LaAuSn in F-43m, no. 216, (110) face, 7.3 Å thick film
functional: r2SCAN meta-GGA
E_surf: 1.10 J/m2

Pb4SSe2Te in R3m, no. 160, (11-20) face, 6.5 Å thick film
functional: PET-OMat-S (machine-learned potential)
E_surf: 0.40 J/m2

Co3Ni in I4/mmm, no. 139, (100) face, 5.2 Å thick film
functional: HSE06 hybrid DFT
remark: doubtful: it includes the strain energy of another functional's geometry
E_surf: 1.78 J/m2

Li2SiO3 in Cmc21, no. 36, (110) face, 4.7 Å thick film
functional: r2SCAN+D3(BJ)
remark: doubtful: it includes the strain energy of another functional's geometry
E_surf: 1.28 J/m2

Sc3Ta2NbC6 in C2/m, no. 12, (010) face, 14.3 Å thick film
functional: HSEsol+SOC
remark: doubtful: it includes the strain energy of another functional's geometry
E_surf: 3.53 J/m2

Ba9Ga4 in I4/m, no. 87, (101) face, 10.4 Å thick film
functional: optB88-vdW
remark: doubtful: it includes the strain energy of another functional's geometry
E_surf: 0.40 J/m2

RuIrO4 in I41md, no. 109, (110) face, 4.5 Å thick film
functional: optPBE-vdW
remark: doubtful: it includes the strain energy of another functional's geometry
E_surf: 1.87 J/m2

tetragonal CsSrCl3, (100) face, 15.5 Å thick film
functional: PBEsol+D4+SOC
E_surf: 0.29 J/m2

K2Cd3SnP4 in Cm, (010) surface, 8.6 Å film
functional: optB88-vdW
remark: doubtful: it includes the strain energy of another functional's geometry
E_surf: 0.57 J/m2

CaScPt2Al in I-4m2, no. 119, (100) face, 12.5 Å thick film
functional: HSEsol
remark: doubtful: it includes the strain energy of another functional's geometry
E_surf: 1.25 J/m2

InGaAsSb in P2221, (110) surface, 13.0 Å film
functional: HSE12+SOC
remark: doubtful: it includes the strain energy of another functional's geometry
E_surf: 0.48 J/m2

Ti2PtAgAl2 in P-6m2, (11-20) surface, 6.6 Å film
functional: PET-OMat-S (machine-learned potential)
E_surf: 1.53 J/m2

Cs2GeCl4Br2 in I4/mmm, no. 139, (101) face, 11.9 Å thick film
functional: SCAN
E_surf: 0.10 J/m2

Fr2Zn2Te3 in C2/m, no. 12, (010) face, 11.2 Å thick film
functional: r2SCAN+D3(BJ)
remark: doubtful: the cell's symmetry or starting geometry may have kept it from a lower structure
E_surf: 0.24 J/m2

HfTiAuCu in P4mm, no. 99, (110) face, 4.6 Å thick film
functional: DFT-LDA
remark: doubtful: it includes the strain energy of another functional's geometry
E_surf: 2.18 J/m2

Y2IrNi in Fm-3m, no. 225, (110) face, 9.5 Å thick film
functional: DFT (PBEsol)
E_surf: 1.31 J/m2

AuAg2In in I4/mmm, no. 139, (100) face, 8.2 Å thick film
functional: DFT (PBEsol)
E_surf: 1.07 J/m2

BaPbCl4 in P4/mmm, (101) surface, 8.2 Å film
functional: HSE06 hybrid DFT
E_surf: 0.15 J/m2

La5Sn2Ge in Pbam, no. 55, (010) face, 12.7 Å thick film
functional: mBEEF
remark: doubtful: it includes the strain energy of another functional's geometry
E_surf: 0.81 J/m2

rocksalt InAs, (110) face, 4.0 Å thick film
functional: PET-MAD-S 1.6 (machine-learned potential)
E_surf: 0.45 J/m2
expt.: InAs (F-43m): surface energy 0.43 J/m² (single crystal, (110) face, indentation)

BaCu2P4 in Fddd, no. 70, (010) face, 12.6 Å thick film
functional: HSE06 hybrid DFT
remark: doubtful: it includes the strain energy of another functional's geometry
E_surf: 0.71 J/m2

ZrPd2Al5 in I4/mmm, no. 139, (100) face, 10.2 Å thick film
functional: BEEF-vdW
remark: doubtful: it includes the strain energy of another functional's geometry
E_surf: 1.67 J/m2

CaRhBi in Pnma, (100) surface, 3.6 Å film
functional: r2SCAN+SOC
remark: doubtful: it includes the strain energy of another functional's geometry
E_surf: 0.72 J/m2

Sr2ZnGa2 in C2/m, (010) surface, 7.1 Å film
functional: HSE06 hybrid DFT
remark: doubtful: it includes the strain energy of another functional's geometry
E_surf: 0.76 J/m2